Computed values

MACE-MPA-0 (machine-learned potential) predicts that a neutral O interstitial in Ti8PdSi2Sb4 (C2) (30-atom cell, from the pure elements) has a defect formation energy of -2.57 eV.
r2SCAN+D3(BJ) predicts that HfZr2TiS8 (P1) has a unit-cell parameter a of 3.603 Å, a cell length b of 6.242 Å and a unit-cell edge length c of 12.17 Å.
hybrid DFT (HSE06) gives Ru-site Pd (Pd_{Ru}) (site 1 of 3) in FeRu5Sc6 (C2/m, #12) (1 of 10 replaced) (remark: doubtful: it includes the strain energy of another functional's geometry) a substitutional energy of -1.22 eV.
DFT (r2SCAN) predicts that a Ga3Ni2Ca2(100) slab (C2/m, #12) (slab thickness = 13.4 Å) has an E_surf of 1.06 J/m2.
vdW-DF-C09 predicts that a Cu5Rh(100) slab (Cmmm, #65) (slab thickness = 7.3 Å) has a work function Φ of 4.85 eV.
DFT (PBEsol) predicts that the (10-10) surface of Nb2V3Al (P63/mmc) (12.7 Å film) has a work function Φ of 4.15 eV.
r2SCAN+SOC gives a ZnIr3Sc2(11-20) slab (P-3m1, #164) (slab thickness = 13.3 Å) a work function Φ of 4.38 eV.
DFT (PBEsol) gives USSe (Pnma, #62) a density of states within about 0.4 eV of the Fermi energy of 1.925 states/eV per atom, a degree of spin polarisation around EF of 91.85 % and a maximum atom-resolved spin moment of 1.791 μ_B.
hybrid DFT (HSE06) gives a (10-10) film of KCoCl3 (about 12 Å thick (on the ordered crystal's own axes), with Na for the outermost K) (remark: doubtful) an EA of 3.33 eV.
DFT (PBEsol) gives MgSc4PtCu2 (R-3m) a lowest zone-center optical phonon frequency (negative if imaginary) of 50.32 1/cm.
DFT (PBEsol) gives InNiRuZr (F-43m, #216) a lowest zone-center optical phonon frequency (negative if imaginary) of 152.3 1/cm.
DFT (LDA) predicts that Sn-site Si (Si_{Sn}) (site 2 of 2) in SnGe5 (P1, #1) (1 of 6 replaced) has a computed gap between the highest occupied and lowest unoccupied levels of 0.031 eV.
PET-OMat-S (machine-learned potential) gives Al2ScLa (P4/mmm, #123) an average volume per atom of 23.2 Å^3/atom.
SevenNet-0 (machine-learned potential) gives a neutral Zr-on-Mo antisite (Zr_{Mo}) in MoZrSeTe3 (P3m1, #156) (24-atom supercell, referenced to the pure elements) (remark: doubtful: it includes the strain energy of another functional's geometry) a defect formation energy of -1.46 eV.
hybrid DFT (HSE06) gives Sn4Ag (Ccce, #68) an average volume per atom of 25.6 Å^3/atom.
hybrid DFT (HSE06) gives Ta-site In (In_{Ta}) (site 1 of 2) in IrTa (Pmma, #51) (1 of 12 replaced) (remark: doubtful: it includes the strain energy of another functional's geometry) a substitutional energy of 1.22 eV.
r2SCAN+D3(BJ) gives a BiMg8(101) slab (I4/mmm, #139) (slab thickness = 12.1 Å) a computed bandgap energy of 0.00 eV.
DFT (LDA) predicts that a BiZrHfSb(11-20) slab (P-3m1, #164) (slab thickness = 8.2 Å) (remark: doubtful: it includes the strain energy of another functional's geometry) has an E_surf of 1.33 J/m2.
DFT (r2SCAN) predicts that the (100) surface of RhAg2Zn5 (I4/mmm) (3.9 Å film) has a mean nearest-neighbour (NN) spacing of 2.537 Å, a z_max − z_min of the slab's atomic positions of 3.233 Å and a separation of the closest pair of atoms of 2.439 Å.
DFT (PBEsol) gives the (110) surface of Ru2Co2CuAl5 (P4/mmm) (6.3 Å film) a mean nearest-neighbour (NN) spacing of 2.469 Å, a z_max − z_min of the slab's atomic positions of 4.404 Å and a separation of the closest pair of atoms of 2.361 Å.
WC gives a WZn2O4(001) slab (C2/c, #15) (slab thickness = 10.8 Å) (remark: doubtful: the cells may differ in a second way, such as a distortion that only some of them made, so their differences needn't come from the stated change) an EA of 3.13 eV.
hybrid DFT (HSE06) predicts that the (010) surface of Cu7Zn2Ga2 (Imm2) (5.4 Å film) (remark: doubtful) has a density of states within about 0.2 eV of the Fermi energy of 0.344 states/eV per atom.
EAM (force field) gives the (11-20) surface of AgCu4Al3 (P3m1) (6.8 Å film) an E_surf of 1.33 J/m2.
hybrid DFT (HSE06) gives a Ni2CoTe2(010) slab (Ibam, #72) (slab thickness = 10.4 Å) a work function Φ of 4.56 eV.